Computed values

At the PBEsol level, a neutral In interstitial in Y4Ni2InSn4 (P-1) (33-atom cell, from the pure elements) shows a defect formation energy of 1.36 eV.
At the r²SCAN+D3(BJ) level, a neutral Ga vacancy (site 1 of 6) in Ga4AsSb3 (Cm) (32-atom cell, from the pure elements) (remark: doubtful: it includes the strain energy of another functional's geometry) shows a defect formation energy of 2.63 eV.
According to optPBE-vdW, the neutral Ni vacancy (next to 4 Fe and 8 Ni) in FeNi₅Pd₂ (I4/mmm) (32-atom supercell, elemental reference states) (remark: doubtful: it includes the strain energy of another functional's geometry) has a defect formation energy of 1.54 eV.
At the LDA level, the neutral K vacancy in Cl₃KMn (I4/mcm) (30-atom supercell, elemental reference states) (remark: doubtful: it includes the strain energy of another functional's geometry) shows a defect formation energy of 4.65 eV.